First-principles data

crystal; symmetry; case; theory; remark; result
BN; F-43m; Be on B's site next to O on N's site, charge 0, atom: Be with 3 N at 1.63 Å and 1 O at 1.70 Å, part of the defect; PBEsol ΔSCF on r²SCAN geometries; such values missed their lab check, which had only other elements; core-level Be 1s binding-energy shift (relative to Be on B's site at charge -1) 1.55 eV
diamond cubic Si; Fd-3m; Zn on Si's site next to interstitial Co, in its lowest form at each charge; r²SCAN; the spin is unsure; "lowest principal value of the elastic dipole (positive if it expands the crystal) (charge 0) -3.9 eV; middle principal value of the elastic dipole (positive if it expands the crystal) (charge 0) 2.3 eV; highest principal value of the elastic dipole (positive if it expands the crystal) (charge 0) 6.2 eV"
model 4 of the polar SiO2/4H-SiC interfaces; -; "regular C-C bond with added O (charge +2; 0.9 Å into the 4H-SiC from the interface at the Si face (0001) of 4H-SiC; nearest its centre are C at 1.1 Å, C at 1.1 Å and H at 1.7 Å) in a stack"; PBEsol on HSE06 geometries; "atoms' shifts narrowly missed their lab check; one small model of the interface; atoms move off their sites; the passivant doesn't stay bonded at the defect; a bond of the stack has broken; the named bond stays whole, and another breaks"; "initial-state C 1s binding-energy shift caused by the defect (one atom 1.1 Å from the defect's centre, the lower in value of 2 sorts there) 1.02 eV; initial-state C 1s binding-energy shift caused by the defect (one atom 1.1 Å from the defect's centre, the higher in value of 2 sorts there) 1.57 eV; initial-state C 1s binding-energy shift caused by the defect (one atom 2.2 Å from the defect's centre) 0.92 eV; initial-state C 1s binding-energy shift caused by the defect (one atom 2.3 Å from the defect's centre) 1.35 eV; initial-state Si 2p binding-energy shift caused by the defect (mean over 2 atoms 2.8 Å from the defect's centre, the lower in value of 2 sorts there) 1.65 eV; initial-state Si 2p binding-energy shift caused by the defect (one atom 2.8 Å from the defect's centre, the higher in value of 2 sorts there) 1.73 eV"
the reactant complex of the gas-phase ligand exchange Ni(acac)2 + SiH2I2 → Ni(acac)I + SiH2IOC(CH3)(CHC(CH3)(O)); -; "triplet; acac: acetylacetonate"; ωB97X-D3(BJ) (ωB97X-V for some structures); a ground state's spin is unsure; entropy at 298 K and 1 bar relative to the separated reactants -173.6 J/(mol K)
amorphous In-Ga-Zn-O (In:Ga:Zn = 5:1:6); -; "In atom (bonded to 4 O; to 6 O without the defect; 2.23 Å from the defect) at an O vacancy holding one H (charge -1; as H on metal; the missing O was bonded to 4 In; nearest metals In at 1.5 Å, In at 2.1 Å, In at 2.2 Å, In at 2.5 Å and Zn at 3.7 Å)"; r²SCAN; "such values missed their lab check, which had only other elements; a learned potential made the glass; it may ionize in a larger cell; metals trap two of the electrons, and in HSE06 such forms are almost never as stable as charge +1"; "quadrupole coupling C_Q of ¹¹⁵In -254 MHz; field-gradient asymmetry η 0.89"
aqueous acid hydrolysis with H3O⁺ of the Sc–O bond of Sc(OH)2(H2O)–OSi(OH)3 (cluster model of Sc silicate); -; 3 further explicit waters, etchant at 1 mol/L, hydrolysis; r²SCAN-D4/SMD//B3LYP-D4; "this method missed its lab check; includes the metal's uptake of water; the metal may hold too few waters; forms with a further bridge, which can be much lower, were left out"; "Gibbs energy of the reactant complex relative to the separated reactants (25 °C) -75.9 kJ/mol; Gibbs energy of the transition state relative to the separated reactants (Sc-O breaks, 25 °C) -26.2 kJ/mol; Gibbs energy of the product complex relative to the separated reactants (25 °C) -61.6 kJ/mol"
cristobalite-like GeSe2; I-42d; Sr on Ge's site, with the pure elements as reservoirs; r²SCAN+rVV10 with HSE06 band edges; "not converged with the cell's size; not checked against measurements"; "formation energy with Fermi level in mid gap -1.42 eV; most stable charge with Fermi level in mid gap 0.00 e"
restructured C54 TiSi2(001) with 7.7 Cl nm⁻² adsorbed on the initially bare surface; -; removal of one surface atom as TiCl4(g), 1.57 nm² cell; rev-vdW-DF2//r²SCAN+rVV10; "not checked against measurements; a rebuilt layer, which a real surface needn't reach; an upper bound"; removal energy (at the easiest site found, with any ligands taken from the surface) 1.62 eV